[r²SCAN+rVV10] clean Si(001)-2×1, strained by +1.5% in its plane, neutral As atom on Si's site, 2.44 nm² supercell (remark: a carrier lies partly on the slab's underside; the reference's carrier lies at the surface, so it depends on that one's depth): mean length of the As atom's bonds to the host (in the top atomic layer) = 2.43 Å, mean length of the As atom's bonds to the host (in the second atomic layer) = 2.45 Å, mean length of the As atom's bonds to the host (in the third atomic layer (between the dimer rows)) = 2.47 Å, mean length of the As atom's bonds to the host (in the third atomic layer (under a dimer row)) = 2.42 Å, mean length of the As atom's bonds to the host (in the fourth atomic layer (between the dimer rows)) = 2.47 Å, mean length of the As atom's bonds to the host (in the fourth atomic layer (under a dimer row)) = 2.42 Å